First-principles data

r2SCAN+rVV10 predicts that the tetragonal CuGaTe2(110)/tetragonal CuInSe2(110) heterojunction (remark: this method missed its lab check) has a ΔE_c (CuGaTe2 relative to CuInSe2) of 0.97 eV.
DFT-HSE06 gives the zinc-blende BeTe(110)/cubic ZnS(110) heterojunction (remark: this method missed its lab check) a ΔE_c (BeTe relative to ZnS) of 0.78 eV.
r2SCAN+rVV10 with HSE06 band edges gives F-43m CdSe(110) on F-43m InP(110) (remark: this method missed its lab check) a ΔE_c (CdSe relative to InP) of -0.43 eV.
DFT-HSE06 predicts that the chalcopyrite CuAlTe2(110)/cubic CdSe(110) heterojunction (remark: this method missed its lab check) has a ΔE_c (CuAlTe2 relative to CdSe) of 1.76 eV.
r2SCAN+rVV10 with HSE06 band edges gives the chalcopyrite CuInTe2(110)/zinc-blende AlSb(110) heterojunction (remark: this method missed its lab check) a ΔE_c (CuInTe2 relative to AlSb) of -0.69 eV.
r2SCAN+rVV10 with dielectric-dependent hybrid r2SCAN band edges gives the tetragonal CuGaTe2(110)/zinc-blende ZnTe(110) heterojunction (remark: this method missed its lab check) a ΔE_c (CuGaTe2 relative to ZnTe) of -0.55 eV.
r2SCAN+rVV10 with HSE06 band edges gives the cubic AlP(100)/cubic GaP(100) heterojunction, lattice match 2 (remark: this method missed its lab check) a ΔE_c (AlP relative to GaP) of -0.62 eV.
DFT-HSE06 predicts that I-42d CuAlS2(110) on F-43m ZnS(110) (remark: this method missed its lab check) has a ΔE_c (CuAlS2 relative to ZnS) of 0.42 eV.
DFT-HSE06 predicts that the cubic GaSb(110)/chalcopyrite CuAlTe2(110) heterojunction (remark: this method missed its lab check) has a ΔE_c (GaSb relative to CuAlTe2) of -0.80 eV.
r2SCAN+rVV10 with HSE06 band edges gives the cubic InP(110)/cubic Ge(110) heterojunction (remark: this method missed its lab check) a ΔE_c (InP relative to Ge) of -0.20 eV. Experiment gives the interface of Ge with InP a conduction band offset of 0.04 eV (in size, (110) face, amorphous Ge overlayer, photoemission).
r2SCAN+rVV10 gives the cubic AlAs(110)/tetragonal CuAlSe2(110) heterojunction (remark: this method missed its lab check) a ΔE_c (AlAs relative to CuAlSe2) of -0.03 eV.
r2SCAN+rVV10 with dielectric-dependent hybrid r2SCAN band edges gives the cubic GaAs(110)/cubic CdS(110) heterojunction (remark: this method missed its lab check) a ΔE_c (GaAs relative to CdS) of 0.35 eV.
r2SCAN+rVV10 with dielectric-dependent hybrid r2SCAN band edges predicts that F-43m BeTe(100) on F-43m AlAs(100), fit 2 (remark: this method missed its lab check) has a ΔE_c (BeTe relative to AlAs) of 1.15 eV.
r2SCAN+rVV10 with dielectric-dependent hybrid r2SCAN band edges predicts that F-43m InP(110) on F-43m InAs(110) (remark: this method missed its lab check) has a ΔE_c (InP relative to InAs) of 0.77 eV. Measurements on the interface of InP with InAs find a conduction band offset of 0.5 eV (InP's edge is the higher).
r2SCAN+rVV10 with dielectric-dependent hybrid r2SCAN band edges gives the cubic InAs(100)/cubic CdSe(100) heterojunction, lattice match 3 (remark: this method missed its lab check) a ΔE_c (InAs relative to CdSe) of -0.72 eV.
r2SCAN+rVV10 with dielectric-dependent hybrid r2SCAN band edges predicts that F-43m BN(110) on Fd-3m C(110) (remark: this method missed its lab check) has a ΔE_c (BN relative to C) of -0.91 eV.
DFT-HSE06 gives the tetragonal CuGaS2(110)/cubic AlP(110) heterojunction (remark: this method missed its lab check) a ΔE_c (CuGaS2 relative to AlP) of 0.16 eV.
DFT-HSE06 predicts that the chalcopyrite CuAlTe2(110)/cubic CdS(110) heterojunction (remark: this method missed its lab check) has a ΔE_c (CuAlTe2 relative to CdS) of 1.62 eV.
r2SCAN+rVV10 gives the hexagonal GaN(11-20)/rhombohedral Bi2Te3(0001) heterojunction (remark: this method missed its lab check) a ΔE_c (GaN relative to Bi2Te3) of 2.04 eV.
DFT-HSE06 gives the cubic Ge(110)/cubic GaAs(110) heterojunction (remark: this method missed its lab check) a ΔE_c (Ge relative to GaAs) of -0.03 eV. In experiments on the interface of Ge with GaAs, the conduction band offset is 0.27 eV (in size).
r2SCAN+rVV10 gives F-43m GaSb(100) on F-43m ZnTe(100), fit 2 (remark: this method missed its lab check) a ΔE_c (GaSb relative to ZnTe) of -0.85 eV. As measured, the interface of GaSb with ZnTe has a conduction band offset of 1.25 eV (ZnTe's edge is the higher, (110) face, crystalline ZnTe on GaSb(110), photoemission).
DFT-HSE06 predicts that the cubic ZnSe(110)/cubic AlAs(110) heterojunction (remark: this method missed its lab check) has a ΔE_c (ZnSe relative to AlAs) of -0.25 eV.
r2SCAN+rVV10 predicts that the cubic AlAs(110)/cubic GaP(110) heterojunction (remark: this method missed its lab check) has a ΔE_c (AlAs relative to GaP) of -0.07 eV.
r2SCAN+rVV10 with dielectric-dependent hybrid r2SCAN band edges predicts that the tetragonal CuAlSe2(110)/tetragonal CuInS2(110) heterojunction, lattice match 2 (remark: this method missed its lab check) has a ΔE_c (CuAlSe2 relative to CuInS2) of 1.27 eV.
r2SCAN+rVV10 with HSE06 band edges gives the cubic AlP(110)/cubic Si(110) heterojunction (remark: this method missed its lab check) a ΔE_c (AlP relative to Si) of 0.01 eV.
r2SCAN+rVV10 with dielectric-dependent hybrid r2SCAN band edges predicts that the cubic ZnSe(110)/cubic InP(110) heterojunction (remark: this method missed its lab check) has a ΔE_c (ZnSe relative to InP) of 0.60 eV.
r2SCAN+rVV10 with dielectric-dependent hybrid r2SCAN band edges predicts that the tetragonal CuInSe2(110)/tetragonal CuGaSe2(110) heterojunction (remark: this method missed its lab check) has a ΔE_c (CuInSe2 relative to CuGaSe2) of -0.55 eV.
r2SCAN+rVV10 with dielectric-dependent hybrid r2SCAN band edges gives the cubic CdSe(100)/cubic GaSb(100) heterojunction, lattice match 2 (remark: this method missed its lab check) a ΔE_c (CdSe relative to GaSb) of -0.17 eV.
r2SCAN+rVV10 gives the cubic BeSe(110)/tetragonal CuAlS2(110) heterojunction (remark: this method missed its lab check) a ΔE_c (BeSe relative to CuAlS2) of 0.10 eV.
DFT-HSE06 gives the cubic GaSb(110)/cubic InP(110) heterojunction (remark: this method missed its lab check) a ΔE_c (GaSb relative to InP) of 0.34 eV.
r2SCAN+rVV10 with dielectric-dependent hybrid r2SCAN band edges gives F-43m BP(100) on F-43m GaN(100), fit 2 (remark: this method missed its lab check) a ΔE_c (BP relative to GaN) of 0.81 eV.
r2SCAN+rVV10 predicts that the tetragonal CuInSe2(110)/zinc-blende BeTe(110) heterojunction (remark: this method missed its lab check) has a ΔE_c (CuInSe2 relative to BeTe) of -1.88 eV.